- Pb2TiSnO6 [I4mm]: MACE-MPA-0 (machine-learned potential) incompressibility 76 GPa
- rutile iron(II) fluoride [P42/mnm], fixed MnF2 cell: PBE magnetic moment 0.00 Bohr magnetons per atom [lab value: FeF2 (amorphous): saturation moment per atom 1.3 μB (film, approximate; saturated at high field, below 21 K, magnetization)]